## tetragonal cesium sodium tin telluride CsNaSnTe₅ (space group #140)
DFT-HSE06 results
calculated band gap: 0.99 eV